Q: What does ωB97X-D3(BJ) give for the vapor-phase protolysis AlH(CH₃)₂ + CH₃CH(CH₃)OH -> AlH(CH₃CH(CH₃)O)(CH₃) + CH₄?
A: The r(Al–O) for the bond formed in the first product is 1.70 Å, the MBO of the newly formed Al–O bond in product 1 is 1.16, the Hirshfeld atomic charge of aluminum in product 1 is 0.58 e, the newly formed H–C bond distance in product 2 is 1.10 Å and the Mayer bond order of the new H-C bond in the second product is 1.00.

Q: What does B3LYP-D4/C-PCM give for the transition state in the aqueous cleavage of the Al-O bond of Al(OH)2(H2O)-OSi(OH)3 (a cluster model of a silicate of Al) by water (helped by NH3) (3 further explicit waters, etchant at 1 mol/L, hydrolysis; at this point: Al-O breaks and H transfer)?
A: The length of the Al–O bond to the leaving group is 2.451 Å and the magnitude of the imaginary wavenumber is 80 1/cm.